Computed values

crystal & system & functional & remark & result \\
\hline
indium gallium oxide (amorphous, 3 In per 1 Ga) & In atom (bonded to 6 O at 2.07 to 2.49 Å), defect-free, quenched sample 2 & LAK on r2SCAN geometries & such values missed their lab check, which had only other elements; a learned potential made the glass & ¹¹⁵In C_Q -285 MHz \\
OH⁻-induced Si–Si cleavage of Si(SiH$_{3}$)$_{2}$(OH)-SiH$_{3}$ in water (cluster model for Si) & 3 further explicit waters, etchant at 1 mol/L, associative path & DLPNO-CCSD(T)/CBS//B3LYP-D4 plus ωB97M-V/SMD solvation & this method missed its lab check & Gibbs free energy of the product complex relative to the separated reactants at 25 °C -91.4 kJ mol⁻¹ \\